First-principles data

Within PBE, the (010) surface of Al$_2$PSb (Cm) (4.1-Å-thick slab) is found to have an ionization potential of 5.46 eV. An isolated sheet of MoSeTe (R3m) (3 ML) was studied in LDA (remark: doubtful), where its ionization potential equals 5.53 eV. Within PBE+D3, the (11-20) surface of LaAgO2 (R-3m) (5.7 Å film) is found to have an ionization potential of 3.75 eV. The (010) surface of Al$_3$GaPSb$_3$ (Cm) (4.2-Å-thick slab) was studied in PW91, where its ionization potential equals 5.07 eV. The (11-20) surface of TiSiC2 (P3m1) (8.0 Å film) was studied in WC, where its ionization potential equals 4.24 eV. Within PW91, the (11-20) surface of potassium sodium iodide (KNaI$_2$) (R-3m) (9.4-Å-thick slab) is found to have an ionization potential of 5.24 eV. Within PBEsol+D3(BJ), the (11-20) surface of Sr$_2$KAsI$_2$ (P-6m2) (9.0-Å-thick slab) is found to have an ionization potential of 2.74 eV. The (11-20) surface of magnesium zinc oxide (MgZnO$_2$) (P3m1) (4.9-Å-thick slab) was studied in PBE+D3(BJ), where its ionization potential equals 5.63 eV. Within PBE, an isolated sheet of diindium trisulfide is found to have an ionization potential of 6.87 eV. The (11-20) surface of GaInPSb (R3m) (6.3-Å-thick slab) was studied in PBEsol, where its ionization potential equals 4.89 eV. The (100) surface of Bi$_2$OSe$_2$ (P4/nmm) (4.0-Å-thick slab) was studied in HSE06@PBE, where its ionization potential equals 6.04 eV. The (11-20) surface of sodium tin nitride (NaSnN) (P6$_3$mc) (10.0-Å-thick slab) was studied in r2SCAN, where its ionization potential equals 3.58 eV. The (001) surface of sodium bismuth oxide (NaBiO$_2$) (P2$_1$/m) (19.4-Å-thick slab) was studied in r2SCAN (remark: doubtful: the cells may differ in a second way, such as a distortion that only some of them made, so their differences needn't come from the stated change), where its ionization potential equals 4.40 eV. An isolated sheet of Ga$_5$Al$_3$Te$_4$Se$_2$S$_2$ was studied in PBEsol (remark: doubtful), where its ionization potential equals 5.71 eV. Within HSE06@PBE, the (10-10) surface of wurtzite aluminium arsenide (P6$_3$mc) (6.9-Å-thick slab) is found to have an ionization potential of 5.80 eV. In experiments on AlAs (F-43m), the ionisation energy is 6 eV. Within PBE+D3(BJ), the (11-20) surface of In$_5$P$_2$As$_3$ (R3m) (4.3-Å-thick slab) is found to have an ionization potential of 5.13 eV. Within r2SCAN, neutral V_Te in a sheet of Al4TeSeS2 (32-atom supercell) (remark: doubtful) is found to have an ionization potential of 5.57 eV. Within PBEsol, the (110) surface of half-Heusler TiNiSn (F-43m) (8.3 Å film) is found to have an ionization potential of 4.32 eV. The (110) surface of magnesium monoxide (9.0-Å-thick slab) was studied in r2SCAN, where its ionization potential equals 4.87 eV. In the lab, MgO (Fm-3m) shows an ionisation energy of 6.7 eV (MIES). The (11-20) surface of gallium aluminum phosphide (GaAlP$_2$) (P3m1) (9.6-Å-thick slab) was studied in LDA, where its ionization potential equals 5.61 eV. Within RPBE, the (100) surface of rutile germanium(IV) oxide (P4$_2$/mnm) (11.0-Å-thick slab) is found to have an ionization potential of 8.27 eV. Within HSE06@PBE, the (0001) surface of A-type lutetium sesquioxide (17.2-Å-thick slab) is found to have an ionization potential of 7.91 eV. Within HSE06@PBE, the (11-20) surface of Zn$_2$SSe (P3m1) (9.9-Å-thick slab) is found to have an ionization potential of 6.61 eV. Within PBE+U, the (001) surface of rutile vanadium(IV) oxide (P4$_2$/mnm) (5.7-Å-thick slab) is found to have an ionization potential of 6.17 eV.